DFT results

crystal & symmetry & case & method & remark & result \\
\hline
peroxide O-O bond arising from self-trapping of holes (net charge +2) in amorphous In-Ga-Zn-O with [In]:[Ga]:[Zn] = 1:1:2 & - & on atoms within a few Å of an O site at the top of the valence band, originally bonded to Zn at 1.83 Å, Zn at 1.91 Å, Zn at 1.92 Å & r2SCAN meta-GGA & a learned potential made the glass; not checked against measurements, and a related check on crystals missed; a single hole may be bound too weakly; one site in one model; the holes would rather be in the valence band & effective U of the defect 0.36 eV \\
ilmenite-type LaScO3 & - & stress-free, space group R-3 & r2SCAN+rVV10 & not checked against measurements; the ilmenite-type cell's phonons weren't tested & shortest cell length 5.678 angstrom; second-largest lattice parameter 5.678 angstrom; length of the longest unit-cell vector 15.273 angstrom; volume per formula unit 71.07 Å3; maximum deviation of the atoms from their ideal crystallographic positions 0.14 angstrom \\
4H-SiC & P63mc & B on C's site next to O on C's site, in its lowest form at each charge & DD-r2SCAN & not checked against measurements & relaxation volume in charge state -1 with the Fermi level at the valence band maximum 7.8 Å3; relaxation volume (charge state -1, electron reservoir at the CBM) 7.4 Å3; linear strain dependence of the formation energy under in-plane biaxial tension on (001), defect charge -1, Fermi level pinned at the valence band edge -129 meV/%; strain sensitivity of the defect formation energy under [100] uniaxial tensile stress, signed minimum over orientations (q = -1, Fermi level at VBM) -135 meV/%; maximum strain derivative of the defect formation energy over orientations, uniaxial tension along [100], charge state -1, Fermi level at the VBM 108 meV/% \\
the gas-phase dissociation Si(OH)(OMe)2 → Si(OH)(OMe) + OCH3 & - & - & ωB97M-V//ωB97X-D3(BJ) & not checked against measurements & D_0 2.61 eV \\